{"compound": "O vacancy near the interface of a-HfO2 on ML WSe2", "system": "within a-HfO2, 3.5 Å beyond interface 2, first shell of 4 Hf", "method": "r²SCAN+rVV10", "remark": "one site in one model; one charge is only metastable; a lower structure may be missing; the same calculation in HSE06 missed its lab check", "thermodynamic charge transition level ε(+2/0) relative to the valence band maximum of monolayer WSe2 [eV]": 1.76}